- 4Hb-TaS2 [P63/mmc]: vdW-DF3-opt2 energy of formation -1.14 eV/atom; vs expt.: TaS2 (phase not stated): formation enthalpy = -354 kJ/mol (298.15 K)
- dolomite-type MgSn(BO3)2: r²SCAN energy of formation -2.52 eV/atom